Calculated properties

Q: What does r2SCAN+rVV10 give for wurtzite-structure GaN containing 16.7 at.% strontium and 16.7 at.% germanium relative to total cations (stress-free, Ga<sub>32</sub>Sr<sub>8</sub>Ge<sub>8</sub>N<sub>48</sub> SQS supercell, one configuration, monodomain) (remark: this method missed its lab check; linear only in small strains)?
A: The piezoelectric strain coefficient d<sub>31</sub> is -1.0 pm/V and the piezoelectric strain coefficient d<sub>15</sub> is -4.8 pm/V.

Task: estimate the B2GP-PLYP-D3(BJ)//ωB97X-D3(BJ) result for gaseous Ni(CO)3(NMe3) (name: tricarbonyl(trimethylamine)nickel) (remark: not checked against measurements; the double hybrid and the other functionals disagree).
Answer: vertical IP 9.36 eV and adiabatic ionization potential 8.94 eV

Task: estimate the LDA result for wurtzite-structure AlN containing 8.33 at.% zinc and 8.33 at.% silicon relative to total cations ((0001) film, +1% biaxial strain, one Al<sub>40</sub>Zn<sub>4</sub>Si<sub>4</sub>N<sub>48</sub> SQS, lowest-barrier unconstrained switching path found, 48 f.u.) (remark: not checked against measurements).
Answer: ferroelectric switching energy barrier 87.2 meV per formula unit

Q: What does scalar-relativistic ωB97M-V give for a two-atom system of uncharged Se and Ta in free space (lowest-energy state found, with respect to the isolated atoms) (remark: not checked against measurements)?
A: The interaction energy at a separation of 0.35 Å is 8521.8 eV, the interaction energy at a separation of 0.4 Å is 5791.9 eV, the interaction energy at a separation of 0.45 Å is 4075.4 eV, the interaction energy at a separation of 0.5 Å is 2931.6 eV, the interaction energy at a separation of 0.6 Å is 1540.0 eV and the interaction energy at a separation of 0.7 Å is 849.9 eV.

Q: What does LDA give for ZB GaN:Ca (Ca on 6.25% of cation sites, compensating V_N on 2.08% of N sites) (stress-free, Ga<sub>45</sub>Ca<sub>3</sub>N<sub>47</sub> SQS supercell, one configuration) (remark: not checked against measurements)?
A: The lattice constant a is 4.497 Å.

Task: estimate the HSE06 on r2SCAN geometries result for an O atom (bonded to 1 In and 3 Zn; 3.68 Å from the defect) at interstitial H (charge -1; as a hydroxyl; nearest metals Zn at 2.0 Å, In at 2.4 Å, In at 2.7 Å, In at 2.7 Å and In at 3.0 Å) in non-crystalline In-Zn oxide of metal composition In:Zn = 1:1 (remark: such values missed their lab check; a learned potential made the glass; metals trap two of the electrons, and in HSE06 such forms are almost never as stable as charge +1).
Answer: NQCC C_Q for ¹⁷O 2.40 MHz

Task: estimate the r2SCAN+rVV10 result for Si(100)-(2×1) passivated with one Cl per dimer atom, in which 0.8 Cl/nm² have been swapped for F (cell area 1.18 nm²) (remark: this method missed its lab check on level shifts).
Answer: valence band edge of the top half of the slab, referenced to the vacuum level -6.24 eV and lowest empty level of the top half of the slab, measured from vacuum -4.96 eV

Task: estimate the r2SCAN result for C on Al's site in zinc-blende AlAs [F-43m] (charge -1).
Answer: C–As interatomic distance (4 closest As neighbours) 2.23 Å and radial force constant k<sub>r</sub> between C and each of its 4 nearest As neighbours 2.6 eV/Å²

Task: estimate the r2SCAN on r2SCAN+rVV10 geometries result for a Cl atom (in Cl2Si; bonded to Si) of reacted SiCl4 (split into Cl2Si (on O and Ru) and 2 × Cl (on Ru)) on Ru(0001), with a quarter layer of O in hcp hollows (2×2) (coverage 0.99 per nm²) (remark: other products may be lower).
Answer: Q<sub>Bader</sub> of Cl (ground state) -0.74 e, Bader charge of Cl with the core hole (hole charge included) -0.04 e and Bader electrons gained by the adsorbate upon core-hole creation (overestimates the charge transfer) 0.75

Q: What does ωB97M-V//r2SCAN+rVV10 give for RuCp2 adsorbed on bare Ge(100), with buckled dimers (p(2×2)) (adsorbed without dissociation, 0.78/nm²) (remark: the same calculation in r2SCAN+rVV10 missed its lab check; partly dissociated, with a bond stretched by over 18%)?
A: The adsorption energy E<sub>ads</sub> (negative = exothermic) is -1.20 eV.

Task: estimate the HSE06+D3(BJ) result for an O dangling bond (backed by two Hf) near the interface of amorphous HfO2 on monolayer MoS2 (1.2 Å into the amorphous HfO2 from interface 1) (remark: one site in one model; a metastable level; the glass itself may hold the carrier; this method missed its lab check; includes rebonding).
Answer: vertical level above valence band of monolayer MoS2 (charge 0 to -1) 1.74 eV, E<sub>relax</sub> after vertical transition (0 → -1) 1.68 eV and offset ΔQ of the potential energy minima in the configuration coordinate diagram, 0/-1 10.4 amu^½ Å

Task: estimate the PBEsol result for the band of the C-H stretch of CH bonded to three C (4 modes per cell) at the reacting site before the step C-H* + SiMe3(NMe2) → C-SiMe3* + HNMe2 on diamond(111), with one H on each top C atom (0.9 nm² cell).
Answer: harmonic freq. (intensity-weighted avg.) 2864 1/cm

Q: What does HSE06 give for an O vacancy (charge +1; the missing O was bonded to 2 In and 1 Ga; nearest metals Ga at 1.7 Å, In at 2.3 Å, In at 2.3 Å, Ga at 3.3 Å and Zn at 3.3 Å) in a-InGaZnO<sub>4</sub> (low density, 4.75 g/cc) (remark: not checked against measurements; a learned potential made the glass)?
A: The energy with respect to the mean of the two adjacent charge states (positive means this state is never stable) is 0.61 eV.

Task: estimate the r2SCAN result for an As vacancy near the interface of Al2O3 on cation-terminated In0.5Ga0.5As(001) (1.9 Å into the In0.5Ga0.5As from interface 2, the lower cation-terminated (001) face of In0.5Ga0.5As against Al2O3, at a site bonded to 2 Ga + 2 In) (remark: one site in one model; the defect moves or rebonds away from this site; includes a wider rearrangement of the stack; the same calculation in HSE06 missed its lab check).
Answer: U_eff (q = -2) -0.82 eV

Q: What does HSE06 give for a Si atom (bonded to 3 O at 1.61 to 1.64 Å and 1 N at 1.74 Å; 4.3 Å into the amorphous SiO2 from the interface) in a stack of (110) silicon with a nitrided SiO<sub>2</sub> dielectric (remark: one small model of the interface)?
A: The q_Si (IAO, ground state) is 1.77 e.

Q: What does rev-vdW-DF2 give for octafluorocyclobutane adsorbed on bare Mo(110) (adsorbed without dissociation, 0.89/nm²) (remark: the same calculation in r2SCAN+rVV10 missed its lab check)?
A: The adsorption energy E<sub>ads</sub> (negative = exothermic) is -0.28 eV.